Crystal & Symmetry & Theory & Magnetic moment [μB per atom] \\
\hline
rhombohedral LiLa$_{2}$FeO$_{6}$ & R$\bar{3}$ & hybrid DFT (HSE06) & 0.00 \\
AgGaCl5 & C2/m & r2SCAN+rVV10 & 0.00 \\
trigonal LiTaWO$_{6}$ & P312 & DFT (r2SCAN) & 0.00 \\
monoclinic Li$_{2}$Ti$_{2}$O$_{5}$ & P2/m & DFT (LDA) & 0.00 \\
orthorhombic CeIrSi$_{2}$ & Cmcm & DFT (PBE) & 0.00 \\
rubidium lithium aluminum oxide RbLi4AlO4 & C2221, no. 20 & DFT (r2SCAN) & 0.00 \\
monoclinic MoMn$_{3}$B$_{4}$ & Pm & DFT (PBE) & 0.76 \\
tetragonal Rb$_{2}$PdSe$_{6}$ & P4$_{2}$/m & r2SCAN+rVV10 & 0.00 \\